Simulation summary

Task: estimate the r²SCAN+rVV10 with independent particles and HSE06's gap result for LiBeP [P4/nmm].
Answer: IPA optical dielectric constant 7.89, polarization-dependent absorption edge shift 0.19 eV and absorption coefficient at 589 nm 0.00 per μm